Computed values

r2SCAN+rVV10 predicts that MoNi in R-3m, no. 166 has a formation energy per atom of 0.27 eV/atom.

SCAN predicts that Mg2GeSiO6 in R3 (remark: doubtful: it includes the strain energy of another functional's geometry) has a formation energy per atom of -2.73 eV/atom.

PET-OMat-S (machine-learned potential) gives CdZnSSe in P3m1, no. 156 a formation energy per atom of -0.68 eV/atom.

PBEsol gives InGa3Al3Sb7 in Cm, no. 8 a formation energy per atom of -0.10 eV/atom.

PBE predicts that W6Fe2Co4B in Fd-3m, no. 227 has a formation energy per atom of -0.07 eV/atom.

PBEsol predicts that Ru4Ge3Si in R3, no. 146 has a formation energy per atom of -0.41 eV/atom.

PET-OMat-S (machine-learned potential) gives Ni5Zn4Sn in P4/mmm, no. 123 a formation energy per atom of -0.19 eV/atom.

PBE gives MgAg3 in Cmmm a formation energy per atom of -0.13 eV/atom.

LDA gives In4GaNAs4 in I4mm, no. 107 a formation energy per atom of 0.06 eV/atom.

r2SCAN+rVV10 gives PbSn4S5 in I4/mmm, no. 139 (remark: doubtful: it includes the strain energy of another functional's geometry) a formation energy per atom of -0.52 eV/atom.

MACE-MPA-0 (machine-learned potential) predicts that Pb2HfTiO6 in P4/mmm, no. 123 (Pmmm prior to relaxation) has a formation energy per atom of -2.56 eV/atom.

PBEsol predicts that Na5LiSe6 in Amm2, no. 38 has a formation energy per atom of -0.81 eV/atom.

PBEsol predicts that In6Se7 in P21/m, no. 11 has a formation energy per atom of -0.48 eV/atom.

PBE gives ScIn2GaO6 in R-3 (R-3 order with 0% unlike pairs) a formation energy per atom of -2.09 eV/atom.

PBE predicts that rock-salt LaN has a formation energy per atom of -1.30 eV/atom. Measurements on LaN (Fm-3m) find a formation enthalpy of -299.4 kJ/mol (298 K).

r2SCAN gives AgAuCu2In8 in P422, no. 89 (remark: doubtful: it includes the strain energy of another functional's geometry) a formation energy per atom of -0.07 eV/atom.